DFT results

Calculations on a hydrogen interstitial in diamond-cubic germanium in Fd-3m, No. 227 (charge +1) with r2SCAN yield a distance from H to Ge (the 2 nearest Ge) of 1.66 Å and a distance from H to Ge (the 3rd to 8th nearest Ge) of 3.20 Å.
Calculations on the band of the bend of OH bonded to Si (one mode per cell) at the reacting site after the step O-H* + InMe3 → O-InMe2* + CH4 on SiO2(101) (α-cristobalite, 4.9 single silanols/nm²) (1.6 nm² cell) with PBEsol (remark: not checked against measurements; the product may have lower forms; rough, from few k-points) yield an infrared intensity (per cell, summed over both in-plane directions) of 28 km/mol.
With r2SCAN on HSE06 geometries, we obtain for Fe on Al's site in alpha-Al2O3 in R-3c (charge +1, spin 1, about C1 symmetry, nucleus: O with 1 Fe at 1.87 Å and 3 Al at 1.88 to 2.03 Å, 1.87 Å from the atom with the most spin, the higher in isotropic coupling's size of 2 such) (remark: in a test radical the isotropic part was over 25% off the all-electron value) an isotropic ¹⁷O hyperfine coupling a of -3.10 MHz and an axial ¹⁷O hyperfine coupling b (A∥ = a + 2b) of -5.67 MHz.
Calculations on an O atom (bonded to 3 In and 1 Zn at 1.97 to 2.35 Å) in amorphous In-Ga-Zn oxide (In:Ga:Zn = 3:1:2) (defect-free, quenched sample 5) with r2SCAN with semicore states (remark: such values missed their lab check; a learned potential made the glass) yield a quadrupole coupling C_Q of ¹⁷O of -1.30 MHz.
Calculations on the gas-phase oxidative addition RhCl(PF3)2 + CH3OH → RhH(CH3O)Cl(PF3)2 with ωB97M-V//ωB97X-D3(BJ) (remark: this method missed its lab check on transition metals' reaction enthalpies; a species has a lower, rearranged form) yield a reaction enthalpy at 298 K of 21.2 kJ/mol, a Gibbs energy of reaction at 100 °C and 1 bar of 84.0 kJ/mol, a Gibbs energy of reaction at 200 °C and 1 bar of 101.0 kJ/mol, a Gibbs energy of reaction at 300 °C and 1 bar of 117.9 kJ/mol and a Gibbs energy of reaction at 400 °C and 1 bar of 134.5 kJ/mol.
With rev-vdW-DF2, we obtain for the reaction cyclo[C(CH3)(O)CHCHCHCH]* → CH3C(O)CHCHCHCH* on Rh(211) (remark: not checked against measurements) a reaction energy (each species adsorbed separately) of -0.34 eV.
With r2SCAN+rVV10, we obtain for a neutral Ga atom on Al's site in clean AlN(0001)-2×2 with Al adatoms (1.00 nm² cell) a mean length of the Ga atom's bonds to the host (in an adatom's place) of 2.49 Å, a mean length of the Ga atom's bonds to the host (in the top atomic layer (a site that bears an adatom)) of 2.15 Å, a mean length of the Ga atom's bonds to the host (in the top atomic layer (a threefold site)) of 1.94 Å, a mean length of the Ga atom's bonds to the host (in the third atomic layer) of 1.96 Å and a mean length of the Ga atom's bonds to the host (in the fifth atomic layer) of 1.95 Å.
With HSE06, we obtain for an arsenic antisite on the gallium site in CuAu-type InGaAs2 (an ordered alloy, in its lowest form at each charge) (remark: not checked against measurements) a relaxation volume (charge +2, Fermi level at the valence band top) of 8.5 Å³, a relaxation volume (charge +2, Fermi level at the conduction band bottom) of 41.8 Å³, a slope of the formation energy with tensile biaxial strain in the (001) plane (charge +2, Fermi level at the valence band top) of -97 meV/% and a slope of the formation energy with tensile strain under uniaxial stress along [100] of the tetragonal cell (charge +2, Fermi level at the valence band top) of -48 meV/%.
With harmonic transition-state theory on optB88-vdW//rev-vdW-DF2, we obtain for SiH2Cl2(ad) → SiHCl2(ad) + H(ad) on Co/Si-terminated CoSi(100) precovered with 8.5 × 10¹⁴ Cl atoms/cm² (1.17 nm² cell) (remark: the same calculation in rev-vdW-DF2 missed its lab check on clean surfaces' barriers; the surface itself rearranges; getting through the layer probably has a higher barrier) a log10 of the reaction probability per collision from the gas (300 °C, if the layer doesn't block it) of -12.6.
With RPBE//rev-vdW-DF2, we obtain for the elementary step cyclo[CH2CH2CH2CHCH]* → cyclo[CH2CH2CHCHCH]* + H* over Si-terminated PtSi(011) (lattice parameters b < a < c) (remark: no saddle, as the path falls straight to the products) an energy of the proposed path's top above the adsorbed reactant of 1.13 eV and an energy of the proposed path's top relative to the gas-phase reactant of 0.20 eV.
Calculations on CH3CH(CH2)NCHCHNCH(CH3)CH3 adsorbed on Ni-terminated δ-Ni2Si(100) (axes b < a < c) with optB88-vdW//rev-vdW-DF2 (remark: the same calculation in rev-vdW-DF2 missed its lab check) yield a formation energy (against CH4(g), NH3(g) and H2(g)) of 6.51 eV.
Calculations on a free-standing 1.81 nm thick (110) film of MoSi2 in I4/mmm (8 atomic layers, with 5.6 O atoms/nm² adsorbed in an ordered layer on the top face, 300 K, current along [1-10]) with r2SCAN (remark: not checked against measurements) yield a ballistic conductance per width of 4.85 G₀/nm, a ballistic conductance per cross-sectional area of 0.207 ×10¹⁵ S/m², a ratio to the bulk's ballistic conductance per area of 1.84, a ratio to the bulk's conductivity (at the same constant relaxation time) of 0.995 and a ratio to the clean film's ballistic conductance (along the same crystal direction) of 0.784.
Calculations on NbPS in Immm, No. 71 (r2SCAN structure, axes a < b < c) with PBEsol + Boltzmann transport with a constant mean free path (remark: the same calculation in r2SCAN missed its lab check; so anisotropic that a polycrystal's value can lie far from the mean) yield an ordinary weak-field Hall coefficient at 295 K (negative if electron-like) (field along a) of -1.86 ×10⁻¹⁰ m³/C, an ordinary weak-field Hall coefficient at 295 K (negative if electron-like) (field along b) of -16.3 ×10⁻¹⁰ m³/C, an ordinary weak-field Hall coefficient at 295 K (negative if electron-like) (field along c) of -2.31 ×10⁻¹⁰ m³/C and an ordinary weak-field Hall coefficient at 295 K (negative if electron-like) (averaged over directions) of -6.81 ×10⁻¹⁰ m³/C.
Calculations on a surface W atom (bonded to 10 W, and to N, C and Mo of the adsorbate; 0.1 Å above the adsorbate-free surface's top heavy atom) beside reacted Mo(NMe2)4 (split into C8H22MoN4 (on W) and 2 × H (on W)) on clean (110) surface of tungsten (coverage 0.88 per nm²) with r2SCAN+rVV10 (remark: other products may be lower) yield a shortest bond length W-W of 2.74 Å, a longest bond length W-W of 3.25 Å, a bond length W-N (to the adsorbate) of 2.14 Å, a bond length W-C (to the adsorbate) of 2.48 Å and a bond length W-Mo (to the adsorbate) of 2.60 Å.
With ωB97M-V//r2SCAN+rVV10 with a CCSD(T) cluster correction, we obtain for the reaction SiH2CH3* + H* → SiH2* + CH4(g) (elimination from an adsorbed fragment; the group's CH3 leaves with the other site's H) at neighbouring atoms of two dimers in one row (Ge-SiH2CH3 and Ge-H) on 2×1-reconstructed Si(001), otherwise H-terminated (2.36 nm² cell) (remark: not checked against measurements) an activation barrier of 2.79 eV.
With r2SCAN, we obtain for 0.781 at.% As-substituted Si (Fd-3m, impurity density 3.9×10²⁰ cm⁻³) (periodic array of neutral dopants, at the undoped r2SCAN lattice) (remark: the same calculation in HSE06 missed its lab check) a change from spin-orbit coupling in the optical effective mass (undoped host with as many electrons in rigid bands) of 0.0 %.
Calculations on the B20 CoSi(001) / 4 atomic planes of rock-salt TiN(001) / B20 CoSi(001) junction (listed from the bottom up, matched at 1:2:1 surface cells, strained by up to 2.4%, each crystal's close-packed rows turned from the last one's by 23° then 23°) with PBEsol + Landauer transport (remark: the same calculation in r2SCAN missed its lab check on sharp joins of pure metals; an idealized interface; sensitive to the cell, as the crystal has few channels; its magnetic state is unsure) yield a specific resistance of 235 fΩ m², a mean electron reflection probability of 94.3 % and a Landauer conductance per area of 0.004012 ×10¹⁵ S/m².
With optB88-vdW//rev-vdW-DF2, we obtain for the reaction Ti(N(CH3)2)(NH2)(Cp)* → Ti(N(CH3)2)(Cp)* + NH2* on N/Ti-terminated TiN(100) (remark: this method puts whole depositions too far uphill) a reaction energy (each species adsorbed separately) of 1.10 eV.
With HSE06, we obtain for substitutional F at the O site in amorphous InGaZnO4 (at an O site originally bonded to Ga at 1.84 Å, Ga at 1.88 Å, Zn at 2.03 Å) (remark: a learned potential made the glass; not checked against measurements; one site in one model) a reaction energy of filling the O vacancy (negative if favourable) (from ½F2, charge 0 when empty and +1 when filled, Fermi level at the conduction band minimum) of -4.08 eV and a reaction energy of filling the O vacancy (negative if favourable) (from ½F2, charge +2 when empty and +1 when filled, Fermi level at the conduction band minimum) of -4.21 eV.
With RPBE//rev-vdW-DF2, we obtain for the dissociation step EtC5H5(ad) → EtC5H4(ad) + H(ad) on the Ni(111) facet (EtCpH: 1-ethylcyclopentadiene) (remark: not checked against measurements) a reaction energy (each species adsorbed separately) of -0.64 eV.
With RPBE, we obtain for phosphorus solute at the Σ11[1-10](113) symmetrical tilt grain boundary in face-centered cubic iridium (one solute atom per 0.86 nm²) (remark: the same calculation in r2SCAN missed its lab check) a segregation energy from a substitutional site in bulk Ir (negative if bound) (most stable site) of -0.89 eV.
With r2SCAN+rVV10, we obtain for a full inhibitor layer of trimethoxy(phenyl)silane (bound by SiPh(OMe)3 + H* → SiC8H11O2* + CH4O) on amorphous HfO2 with 6.7 OH per nm² (1.19 nm² cell, 2.5 molecules per nm²) (remark: this method missed its lab check on layers' densities and losses; one patch of a glass that a learned potential made; sensitive to the site) a mean reaction energy per molecule of -0.93 eV and a reaction energy of putting back the most weakly held molecule of -0.77 eV.
Calculations on an ordered monolayer of the phosphonic acid C4H11O3P (R-PO(OH)2 → RPO3H* + ½ H2, R = butyl) on bare Ru(0001) with rev-vdW-DF2 (remark: not checked against measurements; a small difference, which magnifies errors) yield a reaction energy per added molecule (on going from 3.17 to 3.97 per nm², negative if favourable) of -2.3 eV and a reaction energy per added molecule (on going from 3.97 to 4.54 per nm², negative if favourable) of -2.7 eV.
With HSE06 (partly with r2SCAN force constants) + T-matrix and Boltzmann transport, we obtain for a tungsten-on-carbon substitution in 3C-silicon carbide (charge +4, W relaxed off the site, like an interstitial beside a vacancy, no free-carrier scattering, 1e20 defects/cm³) (remark: the same calculation in r2SCAN missed its lab check on dopants that give free carriers; the defect's scattering is probably a little low; may not be converged in the phonon mesh) a lattice thermal conductivity at 300 K (with only the defect's force-constant change) of 154 W/(m K).
Calculations on the titanium–cesium neutral-atom pair in isolation (lowest electronic state found, relative to the separate atoms) with scalar-relativistic ωB97M-V (remark: not checked against measurements) yield an interaction energy (0.7 Å apart) of 646.2 eV, an interaction energy (0.8 Å apart) of 412.2 eV, an interaction energy (0.9 Å apart) of 275.0 eV, an interaction energy (1 Å apart) of 185.2 eV, an interaction energy (1.1 Å apart) of 123.7 eV and an interaction energy (1.2 Å apart) of 84.26 eV.
Calculations on the gas-phase reaction ZnMe(hfac) → ZnMe + hfac (hfac: hexafluoroacetylacetonato) with a collision-limit estimate on r2SCAN-D4//PBE0-D3(BJ) (remark: not checked against measurements) yield a log10 of an upper bound on the high-pressure rate constant in s⁻¹ (200 °C) of -27.8, a log10 of an upper bound on the high-pressure rate constant in s⁻¹ (300 °C) of -19.5 and a log10 of an upper bound on the high-pressure rate constant in s⁻¹ (400 °C) of -13.7.
Calculations on the etch step (*N)SiF3 + HF(g) → *NH + SiF4(g) (HF breaking the last Si-N back bond; once the site has reacted with 2 HF) on (0001)-oriented β-Si3N4 covered by OH and NH species at respective areal densities of 6.0 and 6.0 per nm² (1.50 nm² cell) with rev-vdW-DF2//r2SCAN+rVV10 (remark: not checked against measurements; the reference surface relaxed to a lower form; the surface is metastable, as it has a lower form) yield an adsorption energy before reaction (negative if bound) of -0.63 eV, a reaction energy (from the separated reactants to the separated products) of -0.73 eV, a reaction energy (from the separated reactants to the adsorbed products, before desorption) of -0.94 eV and a desorption energy of the gaseous product of 0.21 eV.
Calculations on the helium–gold neutral-atom pair in isolation (lowest electronic state found, relative to the separate atoms) with scalar-relativistic ωB97M-V (remark: not checked against measurements) yield an interaction energy (0.35 Å apart) of 717.9 eV, an interaction energy (0.4 Å apart) of 506.3 eV, an interaction energy (0.45 Å apart) of 363.5 eV, an interaction energy (0.5 Å apart) of 265.4 eV, an interaction energy (0.6 Å apart) of 147.9 eV and an interaction energy (0.7 Å apart) of 86.55 eV.
With rev-vdW-DF2//r2SCAN+rVV10, we obtain for the reaction In* + Al(C2H5)3(g) → [1 Al in In's place]* + In(C2H5)3(g) at a top In atom (originally bonded to 5 O) on clean In2O3(111) surface of the bixbyite phase (1.78 nm² cell) (remark: not checked against measurements) a reaction energy of the conversion of -1.78 eV.
Calculations on an In atom (bonded to 5 O; 2.60 Å from the defect) at interstitial H (charge -1; as a hydroxyl; nearest metals Ga at 2.4 Å, Ga at 2.4 Å, In at 2.6 Å, In at 2.6 Å and Ga at 3.0 Å) in amorphous multicomponent oxide with In, Ga and Zn cations in a mole ratio of 1:3:2 with r2SCAN (remark: not checked against measurements; a learned potential made the glass; it may ionize in a larger cell; metals trap two of the electrons, and in HSE06 such forms are almost never as stable as charge +1; without the cell's charged background, about 0.2 eV higher per unit of positive charge; with the core hole its sign may differ) yield an initial-state In 1s binding-energy shift (relative to its element's mean in the defect-free film) of 0.18 eV and an initial-state In 1s binding-energy shift (relative to the same atom without the defect) of -0.01 eV.
With PBE0-D3(BJ) on r2SCAN+rVV10 geometries, we obtain for one H2O molecule in organosilicate glass (SiCOH) with one methyl group to each Si (modelled as Si22C22O33H66) (at one cell's lowest site, centred 2.72 Å from the nearest atom of the undisturbed glass, closest contact H to O 2.14 Å) (remark: not checked against measurements; the glass is a bond-switching model) a solution energy (from the free gas, negative if bound) of -0.50 eV.
Calculations on an O atom (bonded to 2 In and 2 Zn; 2.48 Å from the defect) at an O vacancy holding two H (charge 0; as two H on metals; the missing O was bonded to 4 In; nearest metals In at 2.1 Å, In at 2.2 Å, In at 2.7 Å, In at 3.0 Å and In at 3.5 Å) in amorphous indium zinc oxide with an atomic In:Zn ratio of 2:1 with r2SCAN (remark: not checked against measurements; a learned potential made the glass; the structure isn't a minimum in HSE06; with the core hole its sign may differ) yield an initial-state O 1s binding-energy shift (relative to its element's mean in the defect-free film) of 0.03 eV and an initial-state O 1s binding-energy shift (relative to the same atom without the defect) of -0.30 eV.